{"compound": "LaCu2Sb2", "space_group": "Cmme", "system": "As substituting for Sb (5-fold site), 1 in 12", "method": "DFT-HSE06", "density of electronic states g(E) within roughly 0.4 eV on either side of the Fermi level [states/eV per atom]": 0.224}
{"compound": "Hf10VSnSb4", "space_group": "C2", "system": "Sb-site Bi, 1 in 8", "method": "BEEF-vdW", "density of electronic states g(E) within roughly 0.4 eV on either side of the Fermi level [states/eV per atom]": 0.825}
{"compound": "α-FeSi2", "system": "Si-site Nb, 1 in 16", "method": "revTPSS", "density of electronic states g(E) within roughly 0.4 eV on either side of the Fermi level [states/eV per atom]": 0.466}
{"compound": "PdAgSn4", "space_group": "P4/mmm", "method": "r2SCAN+SOC", "remark": "doubtful", "density of electronic states g(E) within roughly 0.4 eV on either side of the Fermi level [states/eV per atom]": 0.450}
{"compound": "LuPd2Si2", "space_group": "I4/mmm", "system": "Pd-site Au, 1 in 10", "method": "DFT-HSE06", "density of electronic states g(E) within roughly 0.4 eV on either side of the Fermi level [states/eV per atom]": 0.348}
{"compound": "ScRuNiZn", "space_group": "F-43m", "system": "Sc-site Hf, 1 in 8", "method": "DFT-r2SCAN", "density of electronic states g(E) within roughly 0.4 eV on either side of the Fermi level [states/eV per atom]": 0.593}
{"compound": "ScHfRhZn", "space_group": "F-43m", "system": "Rh-site Ni, 1 in 8", "method": "DFT-HSE06", "density of electronic states g(E) within roughly 0.4 eV on either side of the Fermi level [states/eV per atom]": 0.436}
{"compound": "UNiAs2", "space_group": "P4/nmm", "system": "neutral H interstitial defect, 32-atom cell", "method": "DFT-PBEsol", "density of electronic states g(E) within roughly 0.4 eV on either side of the Fermi level [states/eV per atom]": 1.466, "spin polarization around the Fermi energy [%]": 2.31, "cell spin magnetic moment [μ_B]": 0.455, "maximum site-projected spin moment [μ_B]": 1.504}
{"compound": "BaHg2", "space_group": "Imma", "system": "neutral Hg vacancy, 24-atom cell", "method": "DFT-HSE06", "density of electronic states g(E) within roughly 0.4 eV on either side of the Fermi level [states/eV per atom]": 0.660}
{"compound": "Fe3Al", "space_group": "Fm-3m", "method": "r2SCAN+SOC", "density of electronic states g(E) within roughly 0.4 eV on either side of the Fermi level [states/eV per atom]": 0.771, "maximum site-projected spin moment [μ_B]": 2.597, "largest orbital moment magnitude on any atom [μ_B]": 0.076, "experiment": "ordered moment = 1.46 μB (for Fe, Fe II site, average)"}
{"compound": "Ta3WS6Te2", "space_group": "P1", "system": "neutral S vacancy (site 4 of 6), 24-atom cell", "method": "rVV10", "density of electronic states g(E) within roughly 0.4 eV on either side of the Fermi level [states/eV per atom]": 0.516}
{"compound": "Mg2WRh3", "space_group": "P4/mmm", "system": "Mg-site Zn, 1 in 8", "method": "r2SCAN+SOC", "density of electronic states g(E) within roughly 0.4 eV on either side of the Fermi level [states/eV per atom]": 0.581}
{"compound": "Sn3Ge5Si4", "space_group": "Pm", "system": "Si-site B (next to 3 Ge and 1 Si), 12.5% B", "method": "DFT-HSE06", "density of electronic states g(E) within roughly 0.4 eV on either side of the Fermi level [states/eV per atom]": 0.113}
{"compound": "delta-Pd2Al3", "system": "Pd-site Be, 1 in 18", "method": "r2SCAN+SOC", "density of electronic states g(E) within roughly 0.4 eV on either side of the Fermi level [states/eV per atom]": 0.217}
{"compound": "Sc6NiGa2", "space_group": "P-62m", "system": "neutral Ga vacancy, 27-atom cell", "method": "DFT-PBEsol", "density of electronic states g(E) within roughly 0.4 eV on either side of the Fermi level [states/eV per atom]": 1.315, "spin polarization around the Fermi energy [%]": 4.97, "cell spin magnetic moment [μ_B]": 6.501, "maximum site-projected spin moment [μ_B]": 0.283}
{"compound": "ScRh3Si7", "space_group": "R-3c", "system": "Si-site Ga (9-fold site), 1 in 28", "method": "optB88-vdW", "density of electronic states g(E) within roughly 0.4 eV on either side of the Fermi level [states/eV per atom]": 0.127}
{"compound": "V2Ir9Cu", "space_group": "P4/mmm", "method": "DFT-PBEsol", "density of electronic states g(E) within roughly 0.4 eV on either side of the Fermi level [states/eV per atom]": 0.800}
{"compound": "La2Mo2O7", "space_group": "I4_1/amd", "system": "O-site Cl (next to 2 Mo), 1 in 28", "method": "DFT-r2SCAN", "density of electronic states g(E) within roughly 0.4 eV on either side of the Fermi level [states/eV per atom]": 0.212, "spin polarization around the Fermi energy [%]": 99.96, "cell spin magnetic moment [μ_B]": 17, "maximum site-projected spin moment [μ_B]": 1.445}
{"compound": "La2BiO2", "space_group": "I4/mmm", "system": "Mg substituting for Bi, 11.1% Mg", "method": "DFT-HSE06", "remark": "doubtful: the k-mesh, or the interpolation on it, may be too coarse", "density of electronic states g(E) within roughly 0.4 eV on either side of the Fermi level [states/eV per atom]": 0.129}
{"compound": "La9ScSn2", "space_group": "P4/mmm", "method": "TM", "density of electronic states g(E) within roughly 0.4 eV on either side of the Fermi level [states/eV per atom]": 1.340}
{"compound": "W2MoReS8", "space_group": "Imm2", "system": "W-site Bi, 1 in 4", "method": "DFT-HSE06", "density of electronic states g(E) within roughly 0.4 eV on either side of the Fermi level [states/eV per atom]": 0.253}
{"compound": "Y2Pt9Ag", "space_group": "P4/mmm", "system": "neutral Y-on-Pt antisite (site 4 of 4), 24-atom cell", "method": "HSE12s", "density of electronic states g(E) within roughly 0.4 eV on either side of the Fermi level [states/eV per atom]": 0.471}
{"compound": "CrPt6Ga", "space_group": "P4/mmm", "system": "Ga-site Sn, 1 in 4", "method": "DFT (LDA)", "density of electronic states g(E) within roughly 0.4 eV on either side of the Fermi level [states/eV per atom]": 0.954, "spin polarization around the Fermi energy [%]": 45.74, "cell spin magnetic moment [μ_B]": 10.09, "maximum site-projected spin moment [μ_B]": 2.566}
{"compound": "Nb9SeS8", "space_group": "Cc", "system": "middle pair", "method": "DFT-PBEsol", "density of electronic states g(E) within roughly 0.4 eV on either side of the Fermi level [states/eV per atom]": 0.589, "E(pair) − E(isolated defects) [eV]": 0.035}
{"compound": "TiMo11", "space_group": "Cmmm", "method": "DFT-HSE06", "density of electronic states g(E) within roughly 0.4 eV on either side of the Fermi level [states/eV per atom]": 0.428}
{"compound": "Pt2Pd8Sn", "space_group": "P-1", "system": "neutral Pt vacancy, 33-atom cell", "method": "DFT-PBEsol", "density of electronic states g(E) within roughly 0.4 eV on either side of the Fermi level [states/eV per atom]": 1.166}
{"compound": "La4PtPd3", "space_group": "Pmm2", "system": "neutral La vacancy (next to 3 Pd and 4 Pt), 32-atom cell", "method": "vdW-DF-C09", "density of electronic states g(E) within roughly 0.4 eV on either side of the Fermi level [states/eV per atom]": 0.739}
{"compound": "RuCo2Ni3Al6", "space_group": "P2/m", "system": "In substituting for Al (site 2 of 3), 8.33% In", "method": "HISS", "density of electronic states g(E) within roughly 0.4 eV on either side of the Fermi level [states/eV per atom]": 0.229, "spin polarization around the Fermi energy [%]": 6.13, "maximum site-projected spin moment [μ_B]": 1.488}
{"compound": "ordered RhNiAs0.5P0.5", "space_group": "P4mm", "system": "As-site Bi, 1 in 4", "method": "DFT-HSE06", "density of electronic states g(E) within roughly 0.4 eV on either side of the Fermi level [states/eV per atom]": 0.126}
{"compound": "ikunolite (Bi4S3)", "method": "vdW-DF-cx", "density of electronic states g(E) within roughly 0.4 eV on either side of the Fermi level [states/eV per atom]": 0.197}
{"compound": "Co2Ru4Ge2Si", "space_group": "Amm2", "method": "optB88-vdW", "density of electronic states g(E) within roughly 0.4 eV on either side of the Fermi level [states/eV per atom]": 1.136, "spin polarization around the Fermi energy [%]": -29.86, "maximum site-projected spin moment [μ_B]": 1.520}
{"compound": "Pt3Al", "space_group": "Pm-3m", "system": "Al-site Mo, 1 in 8", "method": "DFT-HSE06", "density of electronic states g(E) within roughly 0.4 eV on either side of the Fermi level [states/eV per atom]": 0.410}